First-principles data

formula & symmetry & case & method & remark & result \\
\hline
baddeleyite (zirconium(IV) oxide) & - & arsenic replacing oxygen, in its lowest form at each charge & DD-r²SCAN & not checked against measurements & lowest principal value of the elastic dipole (positive if it expands the crystal) (charge +1, Fermi level at the valence band top) 11.8 eV; middle principal value of the elastic dipole (positive if it expands the crystal) (charge +1, Fermi level at the valence band top) 15.0 eV; highest principal value of the elastic dipole (positive if it expands the crystal) (charge +1, Fermi level at the valence band top) 24.6 eV \\
m-hafnium(IV) oxide & - & complex of carbon replacing oxygen and fluorine replacing oxygen, in its lowest form at each charge & DFT-HSE06 & the supercell may bias an open shell's anisotropy; not checked against measurements & lowest principal value of the elastic dipole (positive if it expands the crystal) (charge +2, Fermi level at the valence band top) -1.1 eV; middle principal value of the elastic dipole (positive if it expands the crystal) (charge +2, Fermi level at the valence band top) 6.8 eV; highest principal value of the elastic dipole (positive if it expands the crystal) (charge +2, Fermi level at the valence band top) 9.0 eV \\
elemental silicon & - & interstitial chlorine atom, in its lowest form at each charge & DD-r²SCAN & - & lowest principal value of the elastic dipole (positive if it expands the crystal) (charge 0) 5.1 eV; middle principal value of the elastic dipole (positive if it expands the crystal) (charge 0) 6.9 eV; highest principal value of the elastic dipole (positive if it expands the crystal) (charge 0) 22.7 eV \\
4H-carborundum & - & complex of a native carbon interstitial and an interstitial oxygen atom, in its lowest form at each charge & DFT-HSE06 & not checked against measurements & lowest principal value of the elastic dipole (positive if it expands the crystal) (charge +2, Fermi level at the valence band top) 13.2 eV; middle principal value of the elastic dipole (positive if it expands the crystal) (charge +2, Fermi level at the valence band top) 15.6 eV; highest principal value of the elastic dipole (positive if it expands the crystal) (charge +2, Fermi level at the valence band top) 48.5 eV \\
indium gallium zinc oxide & P2/m & complex of an indium vacancy defect and an oxygen vacancy defect, with its cations ordered, in its lowest form at each charge & DFT-r2SCAN & not checked against measurements & lowest principal value of the elastic dipole (positive if it expands the crystal) (charge -1, Fermi level at the valence band top) -3.5 eV; middle principal value of the elastic dipole (positive if it expands the crystal) (charge -1, Fermi level at the valence band top) 2.4 eV; highest principal value of the elastic dipole (positive if it expands the crystal) (charge -1, Fermi level at the valence band top) 4.1 eV \\
β-Si3N4 & P63/m & Zn on Si's site, in its lowest form at each charge & DFT-HSE06 & the supercell may bias an open shell's anisotropy; not checked against measurements & lowest principal value of the elastic dipole (positive if it expands the crystal) (charge 0) 10.2 eV; middle principal value of the elastic dipole (positive if it expands the crystal) (charge 0) 13.9 eV; highest principal value of the elastic dipole (positive if it expands the crystal) (charge 0) 20.1 eV \\
aluminium nitride & - & complex of silicon replacing aluminum and an aluminum vacancy defect, in its lowest form at each charge & DFT-r2SCAN & not checked against measurements & lowest principal value of the elastic dipole (positive if it expands the crystal) (charge -2, Fermi level at the valence band top) -13.5 eV; middle principal value of the elastic dipole (positive if it expands the crystal) (charge -2, Fermi level at the valence band top) 9.9 eV; highest principal value of the elastic dipole (positive if it expands the crystal) (charge -2, Fermi level at the valence band top) 12.8 eV \\
hafnium zirconate & Pc & interstitial carbon atom, an ordered alloy, in the lowest form on its migration path & DFT-PBEsol & a rival form or path lies close; not checked against measurements & lowest principal value of the elastic dipole (positive if it expands the crystal) (charge +4, Fermi level at the valence band top) 6.7 eV; middle principal value of the elastic dipole (positive if it expands the crystal) (charge +4, Fermi level at the valence band top) 17.7 eV; highest principal value of the elastic dipole (positive if it expands the crystal) (charge +4, Fermi level at the valence band top) 25.7 eV \\
gallium mononitride & - & complex of boron replacing gallium and phosphorus replacing nitrogen, in its lowest form at each charge & DFT-HSE06 & not checked against measurements & lowest principal value of the elastic dipole (positive if it expands the crystal) (charge 0) -0.9 eV; middle principal value of the elastic dipole (positive if it expands the crystal) (charge 0) 0.3 eV; highest principal value of the elastic dipole (positive if it expands the crystal) (charge 0) 5.2 eV \\
alpha-aluminum(III) oxide & R-3c & interstitial ruthenium atom, in its lowest form at each charge & DFT-r2SCAN & the supercell may bias an open shell's anisotropy; not checked against measurements & lowest principal value of the elastic dipole (positive if it expands the crystal) (charge +3, Fermi level at the valence band top) 15.6 eV; middle principal value of the elastic dipole (positive if it expands the crystal) (charge +3, Fermi level at the valence band top) 15.6 eV; highest principal value of the elastic dipole (positive if it expands the crystal) (charge +3, Fermi level at the valence band top) 59.5 eV \\
khatyrkite (copper dialuminide) & - & rhenium replacing aluminum & DFT-PBEsol & not checked against measurements & lowest principal value of the elastic dipole (positive if it expands the crystal) -7.3 eV; middle principal value of the elastic dipole (positive if it expands the crystal) -3.1 eV; highest principal value of the elastic dipole (positive if it expands the crystal) -0.7 eV \\
cubic diindium trioxide & - & complex of fluorine replacing oxygen and nitrogen replacing oxygen, in its lowest form at each charge & DFT-r2SCAN & the supercell may bias an open shell's anisotropy; not checked against measurements & lowest principal value of the elastic dipole (positive if it expands the crystal) (charge +1, Fermi level at the valence band top) 3.4 eV; middle principal value of the elastic dipole (positive if it expands the crystal) (charge +1, Fermi level at the valence band top) 3.9 eV; highest principal value of the elastic dipole (positive if it expands the crystal) (charge +1, Fermi level at the valence band top) 7.3 eV \\
monoclinic gallium sesquioxide & - & calcium replacing gallium, in its lowest form at each charge & DFT-HSE06 & the supercell may bias an open shell's anisotropy; not checked against measurements & lowest principal value of the elastic dipole (positive if it expands the crystal) (charge +1, Fermi level at the valence band top) 8.4 eV; middle principal value of the elastic dipole (positive if it expands the crystal) (charge +1, Fermi level at the valence band top) 17.4 eV; highest principal value of the elastic dipole (positive if it expands the crystal) (charge +1, Fermi level at the valence band top) 19.5 eV \\
CaF2 & Fm-3m & vacancy of Ca next to a vacancy of F, in its lowest form at each charge & DFT-r2SCAN & the supercell may bias an open shell's anisotropy; not checked against measurements & lowest principal value of the elastic dipole (positive if it expands the crystal) (charge 0) -1.6 eV; middle principal value of the elastic dipole (positive if it expands the crystal) (charge 0) 3.2 eV; highest principal value of the elastic dipole (positive if it expands the crystal) (charge 0) 5.0 eV \\
zirconium(IV) silicate & I41/amd & interstitial hydrogen atom, in the lowest form on its migration path & DFT-r2SCAN & not checked against measurements & lowest principal value of the elastic dipole (positive if it expands the crystal) (charge +1, Fermi level at the valence band top) -0.3 eV; middle principal value of the elastic dipole (positive if it expands the crystal) (charge +1, Fermi level at the valence band top) 2.2 eV; highest principal value of the elastic dipole (positive if it expands the crystal) (charge +1, Fermi level at the valence band top) 5.9 eV \\
zinc monoxide & - & cobalt replacing zinc, in its lowest form at each charge & DD-r²SCAN & not checked against measurements & lowest principal value of the elastic dipole (positive if it expands the crystal) (charge 0) 0.3 eV; middle principal value of the elastic dipole (positive if it expands the crystal) (charge 0) 0.5 eV; highest principal value of the elastic dipole (positive if it expands the crystal) (charge 0) 0.5 eV \\